First-principles data

r2SCAN+rVV10 gives Zn-Si co-doped h-BN-like AlN (4.17% Zn, 4.17% Si of cation sites), constrained to be planar (stress-free, one quasi-random Al44Zn2Si2N48 cell) an Al effective coordination number of 4.6, an average first-shell bond length of Al of 1.943 angstrom, a Zn effective coordination number of 4.7, an average first-shell bond length of Zn of 2.050 angstrom, a Si effective coordination number of 4.5 and an average first-shell bond length of Si of 1.840 angstrom.
ωB97M-V/SMD//B3LYP-D4 with no outer waters gives the aqueous equilibrium [BF3(OH)]⁻ + HF ⇌ [BF4]⁻ + H2O (remark: not checked against measurements, and ωB97M-V/SMD's mean absolute error on binding constants is 8.1 log units) a log K at 25 °C of 7.7 and a ΔG° of reaction at 25 °C of -44.1 kJ/mol.
HSE06 predicts that V_O with added N near the a-Al2O3/a-In3GaZn2O8 interface (2.6 Å into the amorphous In3GaZn2O8 from interface 1) (remark: one site in one model; the defect moves or rebonds away from this site; a lower structure may be missing; includes a wider rearrangement of the stack; not checked against measurements) has an E_b(N) at constant q = +2 (vs. free N atom, E_b > 0 means bound) of 2.43 eV, a N binding energy with E_F at the valence band edge of a-In3GaZn2O8 (free-atom reference, positive = bound) of 3.65 eV and an E_b(N) at E_F = midgap of a-In3GaZn2O8 (vs. free N atom, E_b > 0 means bound) of 2.52 eV.
RPBE//rev-vdW-DF2 predicts that CH2C(CH)CH2* → CH2C(C)CH2* + H* on Ru(10-11) has a transition-state energy relative to the adsorbed reactant of 0.22 eV.
LDA predicts that rock-salt MgO with 8 Ca for Mg in 16 formula units (one quasi-random cell, stress-free, space group P1) (remark: not checked against measurements) has a calculated VBM–CBM gap of 4.30 eV.
a collision-limit estimate on ωB97M(2)//PBE0-D3(BJ) predicts that the gas-phase reaction [InI3]2 → 2 InI3 (remark: not checked against measurements) has a log10 k_∞ (s⁻¹), upper bound, 200 °C of 7.6, a log10 k_∞ (s⁻¹), upper bound, 300 °C of 9.6 and a log10 k_∞ (s⁻¹), upper bound, 400 °C of 11.0.
r2SCAN ΔSCF on r2SCAN+rVV10 geometries gives a C atom (in CH2O; bonded to 2 H and O, and to O of the surface) of reacted HCHO (turned into CH3O2 (with OH from the slab, on Si)) on silanol-terminated SiO2 (α-cristobalite, (101) face) with 4.9 single ≡Si–OH sites per nm² (coverage 0.61 per nm²) (remark: its lab check passed, but had no case like this; other products may be lower) a BE(C 1s) relative to E_vac of the surface prior to adsorption (single-line experimental calibration) of 293.97 eV.
transition-state theory on ωB97M-V//PBE0-D3(BJ) gives the gas-phase reaction InCl2(NEtMe) → InHCl2 + MeN=CHMe (remark: not checked against measurements) a lg(k∞/s⁻¹) at T = 200 °C of -3.5, a lg(k∞/s⁻¹) at T = 300 °C of -0.5 and a lg(k∞/s⁻¹) at T = 400 °C of 1.6.
HSE06 ΔSCF on r2SCAN geometries gives a Sn–F defect pair (Sn_Ge–F_i) in zinc blende SiGe (an ordered alloy, charge -1, atom: Sn with 4 Si at 2.55 to 2.63 Å, part of the defect) (remark: such values missed their lab check, which had only other elements; the reference defect: metastable, as the same atoms form a lower defect; one k-point can split like atoms by about 0.3 eV) a Sn 3d XPS chemical shift vs. Sn on the Ge site (q = 0) of -0.59 eV.
ωB97M-V/SMD//B3LYP-D4 with no outer waters predicts that the aqueous conversion of [RuF(OH)(H2O)4]²⁺ (octahedral, triplet) to [RuF(OH)(H2O)4]²⁺ (octahedral, singlet) (remark: not checked against measurements) has a standard Gibbs energy change (ΔG°, 25 °C) of 29.7 kJ/mol.
B2GP-PLYP-D3(BJ)//ωB97X-D3(BJ) gives gaseous WSF⁻ (triplet, anion of: fluorosulfidotungsten) (remark: the singlet is spin-contaminated, so the true gap is probably about twice this; a ground state's spin is unsure) a ΔE_elec(singlet − triplet) of 0.29 eV.
DD-PBE0 gives N on O's site in amorphous In-Ga-Zn oxide (In:Ga:Zn = 4:2:3) (at an O site originally bonded to Ga at 1.88 Å, Zn at 2.05 Å, Zn at 2.06 Å, In at 2.41 Å, Fermi level at the conduction band minimum, against ½N2 and ½O2) (remark: a learned potential made the glass; not checked against measurements, and a related check on crystals missed; one site in one model) a formation energy in charge state +1 of 5.91 eV and a formation energy in charge state -1 of 2.95 eV.
ωB97M-V with measured sublimation enthalpies predicts that the reaction Mo((CH3)3CN)2Cl2(g) → Mo(s) + 2 CH3C(CH2)CH3(g) + N2(g) + 2 HCl(g) (remark: this method missed its lab check) has a ΔH_r at 298 K of 0.80 eV.
TASK on r2SCAN geometries gives heavily phosphorus-doped Si3Ge (P-4m2, doping concentration 3.8 × 10²⁰ cm⁻³, 3.12% of the Ge sublattice) (ordered alloy, periodic array of neutral dopants, at the undoped r2SCAN lattice, no spin-orbit coupling) (remark: not checked against measurements) a folding-corrected band slope dE/dk at the Fermi surface relative to the undoped band's of 0.99, an unfolded spectral weight at the Fermi wave vector k_F of 92 %, a P contribution to the band at the Fermi level of 4.4 % and a wavefunction weight of the undoped band on the replaced atom at k_F of 1.3 %.
ωB97M-V//PBE0-D3(BJ) predicts that the gas-phase reaction Zr(NHtBu)(NMe2)3 → Zr(NH2)(NMe2)3 + Me2C=CH2 (remark: not checked against measurements) has a one-step enthalpy of the transition state relative to the reactants at 298 K of 280.2 kJ/mol, a single-step barrier height in Gibbs free energy at 298 K and 1 bar of 282 kJ/mol, a single-step barrier height in Gibbs free energy at 500 K and 1 bar of 283 kJ/mol and a single-step barrier height in Gibbs free energy at 700 K and 1 bar of 284 kJ/mol.
PBEsol predicts that the band of the umbrella of NH3 bonded to Ga (3 modes per cell) on GaN(0001) with a full mixed monolayer on the first-layer Ga atoms (75% NH2, 25% NH3) (1.0 nm² cell) (remark: the slab has an unscreened polarization field) has an intensity-weighted harmonic frequency ΣI_iω_i/ΣI_i of 1229 1/cm.